Simulation summary

Formula, Symmetry, Theory, Bulk modulus [GPa]
ordered MgSn0.5Si0.5N2, "I-42m, No. 121", MACE-MPA-0+D3(BJ) (machine-learned potential), 146
PtRu3Nb4Si8, "I-42m, No. 121", PET-OMat-S (machine-learned potential), 158